DFT results

hafnium(IV) oxide (HfO2) [Pnma] / DFT (PBEsol) / electron effective mass 0.61 electron masses
CaGa2SSe3 [P1] / TASK / electron effective mass 0.69 electron masses